DFT results

## PdF2 [Pa-3], (001) surface, 5.3 Å film
PBEsol results
remark: doubtful: the cells may differ in a second way, such as a distortion that only some of them made, so their differences needn't come from the stated change
electron affinity (EA): 6.04 eV

## monoclinic ordered In1.5Al0.5BSb3 [P2, #3], substitutional Ge impurity at the Sb site (next to 1 B), 1 in 12
r2SCAN results
remark: doubtful
DOS within ~0.4 eV of EF: 0.161 states/eV per atom

## monoclinic ordered MgS0.5Se0.5 [C2/m, #12], under -2.4% of biaxial strain in the (11-20) plane ({110} on the underlying cubic axes)
PBEsol results
lattice parameter a: 6.354 angstrom
unit-cell edge length b: 3.812 angstrom
cell parameter along the c axis: 6.357 angstrom

## trigonal WSiC2 [P3m1, #156], neutral W vacancy defect (site 2 of 2), 32-atom cell
PBE+rVV10L results
DOS within ~0.4 eV of EF: 0.302 states/eV per atom

## MoPBr [P63mc], sheet, 4 layers
PBE+D3(BJ) results
cleavage energy: 1.11 J/m^2

## orthorhombic ordered Ba0.5Sr0.5ZnOS [Amm2, #38], (010) face, 7.7 Å film
PBEsol results
E_surf: 0.78 J/m^2

## tetragonal Na2MnCoAs2 [P-4m2, #115]
r2SCAN results
DOS within ~0.4 eV of EF: 0.556 states/eV per atom
near-EF spin polarization: 1.19 %
maximum local spin moment: 3.303 μ_B

## tetragonal BaSrTiSnO6 [I-4, #82], (100) face, 5.7 Å film
PBEsol results
IP: 5.10 eV

## tetragonal ordered Hf0.5Ti0.5O2 [I-4m2, #119], substitutional Nb impurity at the Ti site, 1 in 5
PBEsol results
substitutional energy: 1.33 eV

## monoclinic ordered Mg0.25Cd0.5Zn0.25Te [Cm, #8], (010) face, 11.5 Å film
PW91 results
electron affinity (EA): 3.85 eV

## IrBi2 [P21/c]
PBEsol results
V/N: 24.6 A^3/atom

## LiCdSn [P63/mmc]
PBEsol results
DOS within ~0.4 eV of EF: 0.368 states/eV per atom

## hexagonal YLuO3 [P63/mmc, #194], (11-20) face, 3.6 Å film
PBEsol results
mean distance to the closest neighbouring atom: 2.094 angstrom
z_max − z_min of the slab's atomic positions: 2.165 angstrom
min. internuclear distance: 2.016 angstrom

## PtSSe, P substituting for Se in a sheet, 1 in 12
PBEsol results
remark: doubtful
work function Φ: 5.25 eV

## Cd3CoS4 [Amm2]
PBE results
formation energy: -0.46 eV atom⁻¹

## ordered BiCl1.5I1.5, freestanding sheet
HSE06@PBE results
remark: doubtful
IP: 7.34 eV